We ran PBEsol on HSE06 geometries on the beryllium–lithium complex (Be_{Al}–Li_{Al}) in wurtzite AlN (charge -1, spin 1, about C1 symmetry, nucleus: Al with 4 N at 1.88 to 1.89 Å, 1.89 Å from the atom with the most spin) and found that its ²⁷Al C_Q is -2.84 MHz and its Voronoi atomic spin population ρ is 0.003 electrons.

We ran PBEsol on HSE06 geometries on the fluorine–zirconium complex (F_{O}–Zr_{Al}) in α-Al₂O₃ in R3̄c, no. 167 (charge -1, spin 1/2, about C1 symmetry, nucleus: Al with 5 O at 1.81 to 2.06 Å, 2.67 Å from the atom with the most spin) and found that its ²⁷Al C_Q is -9.72 MHz and its Voronoi atomic spin population ρ is 0.082 electrons.